At the r²SCAN+rVV10 level, orthorhombic AsBaNi (Pnma, #62) shows an imaginary part of the interband dielectric function at 3 eV of 6.9 and an imaginary part of the interband dielectric function at 5 eV of 5.2. At the r²SCAN+rVV10 level, orthorhombic AlBa₃Sb₃ (Cmce, #64) shows an electron effective mass for density of states calculations of 0.59 m₀, an electron effective density of states (Nc) at 300 K of 1.1e+19 cm^-3, an energy distance from the lowest conduction band to the next of 0.28 eV, a hole eff. mass of 0.77 m₀, a density-of-states mass m_d* for holes of 0.95 m₀ and an effective DOS N_v (T = 300 K) of 2.3e+19 cm^-3. According to r²SCAN+rVV10 shifted to the HSE06 gap, RbIn2TaCl8 (P2/m) has a n(0) of 2.24, an electronic part of the relative permittivity (ε_el) of 5.00, an index of refraction at 589 nm of 2.37, a zero-frequency electronic birefringence Δn(0) of 0.542, a birefringence (λ = 589 nm) of 1.275 and a photon energy at which the direct absorption coefficient reaches 1 μm⁻¹ of 1.56 eV. At the r²SCAN+rVV10 level, C12H20O2 (P21) shows a C 2p electron count per atom (filled states) of 3.0, a centroid of the occupied C 2p PDOS (E_VBM = 0) of -4.34 eV, a H 1s electron count per atom (filled states) of 0.7, a centroid of the occupied H 1s PDOS (E_VBM = 0) of -4.86 eV, an O 2p electron count per atom (filled states) of 4.7 and a centroid of the occupied O 2p PDOS (E_VBM = 0) of -3.65 eV. At the DFT-r2SCAN level, orthorhombic AlS₉SbY₄ (Aea2, #41) shows a V_zz at the Al nucleus of -0.72 ×10²¹ V/m², an Al-site field-gradient asymmetry parameter of 0.67, a magnitude of the Al quadrupole coupling constant of 2.56 MHz, a highest zero-field quadrupole resonance frequency of the Al nuclei of 0.717 MHz, a V_zz at the Sb nucleus of -25.8 ×10²¹ V/m² and a Sb-site field-gradient asymmetry parameter of 0.65. According to DFT-r2SCAN, cubic MgSe₈Zn₇ (F4̄3m, #216) has a V_zz at the Mg nucleus of 0.00 ×10²¹ V/m². According to DFT-r2SCAN, tetragonal Pt₃SnY (I4mm, #107) has a ΔE_f of -0.86 eV per atom. According to DFT-r2SCAN, monoclinic GaPtS (P2₁, #4) has a volume of 17.3 Å³ per atom. At the r²SCAN+rVV10 level, triclinic C₂₈H₂₆Cu₂N₆S₄ (P1̄, #2) shows a mean net atomic charge of N from Bader analysis of -1.39 e, a mean net atomic charge of H from Bader analysis of 0.07 e, a mean net atomic charge of Cu from Bader analysis of 0.73 e, a mean net atomic charge of C from Bader analysis of 0.16 e and a mean net atomic charge of S from Bader analysis of 0.12 e. At the r²SCAN+rVV10 level, Ac6CrGe2S14 (P1) shows a mean atoms-in-molecules (AIM) basin volume for Cr of 12.3 Å³, a mean atoms-in-molecules (AIM) basin volume for Ac of 24.0 Å³, a mean atoms-in-molecules (AIM) basin volume for Ge of 12.2 Å³ and a mean atoms-in-molecules (AIM) basin volume for S of 28.7 Å³. At the DFT-r2SCAN level, tetragonal CaIn₆Pd (P4/mmm, #123) shows a lightness (L*) of 86, a CIE 1976 a* coordinate of 0.00, a colour coordinate b* of -2 and a CIELAB chroma C* of 2. At the r²SCAN+U level, YTiF6 (Immm) shows a ΔE_f of -4.04 eV per atom.